First-principles data

We ran r2SCAN with HSE06's shift on Ge–As–Se glass (15 at.% Ge, 18 at.% As and 67 at.% Se) (remark: a learned potential made the glass) and found that its refractive index at 1550 nm is 2.585.

We ran r2SCAN with HSE06's shift on Ge–As–Te–S glass (30 at.% Ge, 21 at.% As, 27 at.% Te and 22 at.% S) (remark: a learned potential made the glass) and found that its refractive index at 1550 nm is 3.470.

We ran r2SCAN with HSE06's shift on Ge–Se–S glass (24 at.% Ge, 56 at.% Se and 20 at.% S) (remark: a learned potential made the glass) and found that its refractive index at 1550 nm is 2.339.

We ran r2SCAN with HSE06's shift on amorphous As34S34Se32 (remark: a learned potential made the glass) and found that its refractive index at 1550 nm is 2.621.

When As–Sb–Se glass (27 at.% As, 23 at.% Sb and 50 at.% Se) is calculated with r2SCAN with HSE06's shift (remark: a learned potential made the glass), the refractive index at 1550 nm is 3.314.

When Ge–Sb–Te glass (9 at.% Ge, 53 at.% Sb and 38 at.% Te) is calculated with r2SCAN with HSE06's shift (remark: a learned potential made the glass), the refractive index at 1550 nm is 5.535.

We ran r2SCAN with HSE06's shift on Ga–Ge–Se–S glass (23 at.% Ga, 10 at.% Ge, 54 at.% Se and 13 at.% S) (remark: a learned potential made the glass) and found that its refractive index at 1550 nm is 2.487.

We ran r2SCAN with HSE06's shift on Ge–Sb–Te glass (34 at.% Ge, 34 at.% Sb and 32 at.% Te) (remark: a learned potential made the glass) and found that its refractive index at 1550 nm is 5.350.